Computed values

Calculations on calcium copper silver silicide (CaCuAgSi2) (I-4m2, #119) with r2SCAN yield a volume of 17.6 Å³ per atom. With r2SCAN, we obtain for Au14SbAs (Amm2) a states at Fermi level with spin-orbit coupling of 0.28 per eV per atom.